Computed values

* GaAl7N8 [Cm], Na substituting for Al, an ordered alloy, on the 2a site with 4 N neighbours at a mean 1.90 Å: HSE06 (remark: a further charge may be stable) highest stable charge state 1 e
* Al7BN8 [Cm], Ti interstitial defect, an ordered alloy: r²SCAN with HSE06 band edges (remark: a lower state may be missing; a further charge may be stable) highest stable charge state 4 e, lower end of the stable charge-state range -2 e